compound	system	theory	remark	log10 of the equilibrium fractional coverage of the molecular (non-dissociated) precursor state at 250 °C, ignoring its reactions
a-SiO2 slab with 4.1 surface OH per nm²	tetrakis(dimethylamido)hafnium adsorbed on a full inhibitor layer of butyltrihydroxysilane (bound by Si(nBu)(OH)3 + H* → SiC4H11O2* + H2O; 2.8 per nm²), less one molecule per cell,, 1.45 nm² periodic slab, gas held at 10 Pa	transition-state theory on HSE06-D3(BJ)//r2SCAN+rVV10	not checked against measurements; a better pose may have been missed; one patch of a glass that a learned potential made; the slab has a lower form; with estimated vibrations	-9.4